First-principles data

Calculations on Cs3TlSn2Cl12 (cesium thallium tin chloride) [P-4m2] with DFT (PBEsol) yield a mean atomic volume of 29.8 Å3/atom.

With DFT-LDA, we obtain for intermetallic Ca2Pb3Sn3 [P-4m2] a density of states within about 0.4 eV of the Fermi energy of 0.460 states/eV per atom.

Calculations on CrFeB8 (chromium iron boride) [P2/m] with DFT (PBE) (remark: without LO-TO splitting) yield a top zone-centre optical mode of 943 cm-1.

With DFT (PBE), we obtain for the (10-10) surface of RhB [P63/mmc] (8.7 Å film) a workfunction of 4.35 eV.

Calculations on a (100)-oriented surface of body-centered tetragonal indium (3.8 Å thin film) with DFT (PBEsol) (remark: doubtful) yield a density of states within about 0.2 eV of the Fermi energy of 0.507 states/eV per atom.

Calculations on an isolated sheet of Mo2 S1 Se2 Te1 [P2_1/m] (layer count 1) with r2SCAN+D3(BJ) yield an average nearest-neighbor distance ⟨d_NN⟩ of 2.494 Å, a distance between the outermost atomic planes of 3.589 Å, a cell length a of 3.327 Å and a b lattice parameter of 5.735 Å.

With HSE06 hybrid DFT, we obtain for O8 Si2 Ti1 Zr1 [P3] a calculated bandgap energy of 5.95 eV.

With DFT (PBEsol), we obtain for a (001)-oriented surface of bcc molybdenum (11.0 Å thin film) a density of states within about 0.2 eV of the Fermi energy of 0.954 states/eV per atom.

Calculations on a Hg-for-Al substitution (Hg_Al) (next to 1 Al and 3 S) in Al2 S1 Se1 [P-6m2] (site fraction 1/16) with PET-OMat-S+D3(BJ) (machine-learned potential) yield a substitution energy of 1.40 eV.

With DFT (PBEsol), we obtain for a film with its surfaces parallel to the (101) planes of titanium diantimonide (TiSb2) (slab thickness of about 11 Å) a cell length a of 6.638 Å, a b lattice parameter of 8.754 Å, an average nearest-neighbor distance ⟨d_NN⟩ of 2.791 Å and a distance between the outermost atomic planes of 9.401 Å.

Calculations on Mg2 N4 Si1 Sn1 [I-4] with PET-OMat-S+D3(BJ) (machine-learned potential) yield a Voigt–Reuss–Hill shear modulus of 76.61 GPa, a Young's modulus (Voigt–Reuss–Hill average) of 196.2 GPa, an elastic stiffness constant C11 of 227.7 GPa, an elastic stiffness constant C12 of 100.6 GPa, an elastic stiffness constant C13 of 126.9 GPa and an elastic stiffness constant C33 of 180.3 GPa.

With DFT-LDA, we obtain for an isolated sheet of S1 Sb2 Se1 Te1 [R3m] (2 layers thick) (remark: doubtful) an IP of 5.32 eV.

Calculations on a neutral Li interstitial (Li_i) in Ag1 Ba1 Ge1 Li1 Se4 [I-4] (pure-element reservoirs, 32-atom supercell) with DFT (PBEsol) yield a formation energy E_f of -0.41 eV.

Calculations on the (100) surface of TaW [Cmmm] (11.1 Å film) with DFT-LDA yield a density of states within about 0.2 eV of the Fermi energy of 1.074 states/eV per atom.

Calculations on TiVCo2Si2 (titanium vanadium cobalt silicide) [Pmn2_1] with DFT (PBE) yield a mean atomic volume of 12.5 Å3/atom.

Calculations on a N-for-O substitution (N_O) in zirconium dioxide (ZrO2) [P-3m1] (with 16.7% nitrogen) with DFT-LDA yield a total spin moment per cell of 1 μB and a largest atomic spin magnetic moment of 0.570 μB.